When Mg2HgS3 (space group Fdd2) is calculated with r²SCAN, the Mg rms displacement from equilibrium along a, ⟨u_a²⟩^(1/2), at 298 K is 0.126 Å, the root-mean-square displacement of magnesium atoms along b at 298 K is 0.118 Å, the rms displacement of Mg along c at 298 K is 0.122 Å, the Hg rms displacement from equilibrium along a, ⟨u_a²⟩^(1/2), at 298 K is 0.159 Å, the root-mean-square displacement of mercury atoms along b at 298 K is 0.154 Å and the rms displacement of Hg along c at 298 K is 0.160 Å. We ran r²SCAN on SrYCuSe2S (space group Cmcm) and found that its specific heat at constant volume at 298 K is 0.332 kJ/(kg K).